{"formula": "Ca3Mg2Ag", "sg": "Cmmm", "xc": "r²SCAN", "reflection dip wavelength λ_dip [nm]": 520, "reflectance at the dip minimum [%]": 53}
{"formula": "GeLa2Pt3", "sg": "Pmm2, no. 25", "xc": "r²SCAN", "mean La Bader volume [Å3]": 20.7, "mean Pt Bader volume [Å3]": 25.0, "mean Ge Bader volume [Å3]": 19.5}
{"formula": "CeMnO4Rb2", "sg": "P2/m, no. 10", "xc": "r2SCAN+U", "electron mass parallel to the b-axis [m0]": 10}
{"formula": "Cr2GaO6Sc", "sg": "R3, no. 146", "xc": "r2SCAN+U", "band gap pressure coefficient [meV/GPa]": 11.7, "calculated volume deformation potential of the band gap a_V [eV]": -2.57, "calculated volume deformation potential of the minimum direct band gap [eV]": -2.57, "logarithmic volume derivative of the magnetic moment": 0.18, "inverse volume compressibility [GPa]": 220}
{"formula": "CaF8Na2Tl", "sg": "Pmmm, no. 47", "xc": "r²SCAN", "net spin moment [Bohr magnetons per atom]": 0.08}
{"formula": "Br6CrInRb", "sg": "P312, no. 149", "xc": "r2SCAN+U+rVV10", "E above hull [meV per atom]": 127, "calculated density [g cm⁻³]": 3.89}
{"formula": "BeSnN2", "sg": "I-42d", "xc": "r²SCAN", "hole effective mass m_h* in the (001) plane [m0]": 0.77, "hole mass parallel to the c-axis [m0]": 0.91}
{"formula": "Cs2Te2O5", "sg": "Pbca", "xc": "r²SCAN", "average volume per atom [Å³ per atom]": 22.0}
{"formula": "Nb3Zn8Zr", "sg": "P3m1, no. 156", "xc": "r²SCAN", "zirconium 4d occupation number per atom": 3.6, "centroid of the occupied Zr 4d PDOS (E_F = 0) [eV]": -1.67, "niobium 4d occupation number per atom": 4.8, "centroid of the occupied Nb 4d PDOS (E_F = 0) [eV]": -1.44, "zinc 3d occupation number per atom": 9.9, "centroid of the occupied Zn 3d PDOS (E_F = 0) [eV]": -7.32}
{"formula": "In8NiSc2", "sg": "P4/mmm, no. 123", "xc": "r²SCAN", "average volume per atom [Å³ per atom]": 21.7}
{"formula": "Ba3CoFN2", "sg": "P4/mmm, no. 123", "xc": "r²SCAN", "magnitude of C_Q(N) [MHz]": 1.02, "highest N NQR frequency [MHz]": 0.765, "electric field gradient V_zz at F [×10²¹ V/m²]": -1.51, "electric field gradient asymmetry η at the fluorine nucleus": 0.00}
{"formula": "CrNi2Pt", "sg": "I-4m2, no. 119", "xc": "r2SCAN + spin-orbit coupling", "MAE per unit volume [MJ/m³]": -4.81, "MAE [meV per magnetic atom]": -1.5}
{"formula": "CaHfIr2Ti", "sg": "I-4m2, no. 119", "xc": "r²SCAN", "mean Bader effective charge Q_B of Ca [e]": 1.42, "mean Bader effective charge Q_B of Hf [e]": 1.48, "mean Bader effective charge Q_B of Ti [e]": 1.37, "mean Bader effective charge Q_B of Ir [e]": -2.13}
{"formula": "Cs6SrI8", "sg": "R-3", "xc": "r2SCAN+rVV10", "mean Bader effective charge Q_B of Cs [e]": 0.82, "mean Bader effective charge Q_B of Sr [e]": 1.54, "mean Bader effective charge Q_B of I [e]": -0.80}
{"formula": "CaGeO6Pt", "sg": "P-31c, no. 163", "xc": "r²SCAN", "maximum sphere-projected spin moment [Bohr magnetons]": 0.48}
{"formula": "Cu4La4O4SSe3", "sg": "P4mm, no. 99", "xc": "r2SCAN shifted to the HSE06 gap", "n(0)": 2.53, "high-frequency relative permittivity": 6.42, "refractive index n (λ = 589 nm)": 2.69, "long-wavelength refractive-index anisotropy": 0.104, "Δn(589 nm)": 0.146, "Abbe number": 11}